Hf diffusion by exchange with a vacancy in WSi$_2$ in #139 (at a W lattice site with a paired W vacancy, rich limits bounded by the pure elements or by spontaneously forming vacancies, no competing compounds included) was studied in optB86b-vdW on r2SCAN geometries (remark: the same calculation in r2SCAN missed its lab check; may not be converged with the cell's size; an upper bound; diffusion in real samples may be far faster), where its E$_a$ for diffusion, equilibrium c$_v$, W-rich equals 9.34 eV and its E$_a$ for diffusion, equilibrium c$_v$, Si-rich equals 8.42 eV. The reaction GeH3SiH3(g) → GeH2SiH3* + H* (dissociative adsorption; GeH2SiH3 goes to the Ge rest atom and H to the Ge adatom) at an adatom and the nearest rest atom (bare Ge and bare Ge) on 2×2 adatom structure of clean Ge(111) (periodic surface cell, 1.66 nm²) was studied in RPBE//r2SCAN+rVV10 (remark: r2SCAN+rVV10 missed its lab check on barriers; a lower path may exist), where its E$_a$ from the adsorbed state equals 0.93 eV, its ΔE‡ measured from the infinitely separated reactants equals 1.15 eV, its energy barrier of the reverse step equals 1.48 eV and its overall energy barrier (largest rise from any state to a later one) equals 1.15 eV. Within PBE0-D3(BJ)//ωB97X-D3(BJ), the gas-phase dissociation Co(EtCp)(OH) → Co(OH) + EtCp (remark: not checked against measurements) is found to have a bond strength (BDE, 0 K) of 3.44 eV. Within HSE, Mg substituting for Al next to Mg substituting for Al in α-Al$_2$O$_3$ in #167 (charge +1, spin 3/2, about C1 symmetry, nucleus: O with 4 Al at 1.87 to 2.03 Å, 3.84 Å from the atom with the most spin) (remark: the ground state is unsure) is found to have a principal component of A(¹⁷O) with the smallest absolute value of 1.80 MHz, an intermediate-magnitude principal value of the ¹⁷O hyperfine tensor of 1.90 MHz, a ¹⁷O A-tensor eigenvalue of largest magnitude of -12.1 MHz and a core contribution to the ¹⁷O Fermi contact term of 3.88 MHz.